First-principles data

PBE+D3(BJ) run on Bi4Se3S3 in P2/m finished: bulk modulus = 37 GPa
MACE-MPA-0 (machine-learned potential) run on TaSiC2 in P63mc finished: bulk modulus = 163 GPa